{"compound": "Hf3NbC2N2", "space_group": "R-3m, rhombohedral", "method": "r²SCAN", "calculated fundamental gap including spin–orbit effects [eV]": 0.00}
{"compound": "C6H18N4O6", "space_group": "P21/c, monoclinic", "method": "r2SCAN+rVV10", "N 2p PDOS per atom integrated over occupied states": 2.9, "centroid of the occupied N 2p PDOS (E_VBM = 0) [eV]": -7.09}
{"compound": "Mg2Ni2H5", "space_group": "P4/mmm, tetragonal", "method": "r²SCAN", "L*": 75, "color coordinate a*": -7, "CIELAB b*": 8, "C*ab": 10}
{"compound": "K3AgMo2O8", "space_group": "P-3m1, trigonal", "method": "HSE", "calculated bandgap [eV]": 4.82}
{"compound": "KGd(CO3)2", "space_group": "C2/c, monoclinic", "method": "r2SCAN shifted to the HSE06 gap", "principal refractive index at 589 nm (axis inclined 25° to c)": 1.57, "refractive index at 589 nm for light polarized at 46° to a": 1.69, "index of refraction for b-polarized light (589 nm)": 1.69}
{"compound": "FeBrO2", "space_group": "P2/c, monoclinic", "method": "r2SCAN+U", "mean net atomic charge of Fe from Bader analysis [e]": 1.90, "mean net atomic charge of Br from Bader analysis [e]": 0.34, "mean net atomic charge of O from Bader analysis [e]": -1.12}
{"compound": "CaCuMg30O32", "space_group": "P4/mmm, tetragonal", "method": "r2SCAN shifted to the HSE06 gap", "E_onset (direct absorption, α = 1/μm) [eV]": 4.57, "calculated E_onset − Eg [eV]": 0.87, "E_onset (direct absorption, α = 10/μm) [eV]": 4.62, "direct absorption coefficient at 589 nm [per μm]": 0.00, "ideal solar cell efficiency for a 0.5 μm thick absorber with direct absorption only [%]": 0.0}
{"compound": "InSn4", "space_group": "Immm, orthorhombic", "method": "r²SCAN", "calculated fundamental gap including spin–orbit effects [eV]": 0.00}
{"compound": "Y5Si4", "space_group": "P41212, tetragonal", "method": "r²SCAN", "Y 4d PDOS per atom integrated over occupied states": 2.1, "centre of gravity of the occupied Y 4d states with respect to the Fermi energy [eV]": -2.13, "Si 3p PDOS per atom integrated over occupied states": 3.1, "centre of gravity of the occupied Si 3p states with respect to the Fermi energy [eV]": -2.49}
{"compound": "CaV2O4", "space_group": "P1, triclinic", "method": "r2SCAN+U", "energy above the hull (EAH) [meV atom⁻¹]": 107, "D_calc [g cm⁻³]": 4.04}
{"compound": "Ba5CaZn4", "space_group": "P4/mmm, tetragonal", "method": "r²SCAN", "mean net atomic charge of Ba from Bader analysis [e]": 0.97, "mean net atomic charge of Ca from Bader analysis [e]": -0.36, "mean net atomic charge of Zn from Bader analysis [e]": -1.12}
{"compound": "Eu2Ge", "space_group": "Pnma, orthorhombic", "method": "r²SCAN", "solar-weighted absorptance of an optically thick sample [%]": 57, "visible transmittance T_vis at a film thickness of 10 nm [%]": 28, "width of the hyperbolic region [eV]": 0.00, "mean imaginary dielectric constant ε₂ due to interband transitions at wavelengths of 800 to 2500 nm": 16}
{"compound": "Co2AsTe", "space_group": "P-6m2, hexagonal", "method": "r²SCAN", "real permittivity ε′ at 633 nm": -5.9, "optical dielectric constant (imaginary part, 633 nm)": 19}
{"compound": "Ti2Se3", "space_group": "C2/c", "method": "HSE", "calculated bandgap [eV]": 0.91}
{"compound": "CaCu5-type ThIr5", "method": "r²SCAN", "real permittivity ε′ at 633 nm": -14, "optical dielectric constant (imaginary part, 633 nm)": 21}
{"compound": "C9H14GdN3O10", "space_group": "P-1, triclinic", "method": "r2SCAN+rVV10", "mean net atomic charge of N from Bader analysis [e]": -1.32, "mean net atomic charge of H from Bader analysis [e]": 0.32, "mean net atomic charge of Gd from Bader analysis [e]": 2.28, "mean net atomic charge of C from Bader analysis [e]": 1.10, "mean net atomic charge of O from Bader analysis [e]": -1.27}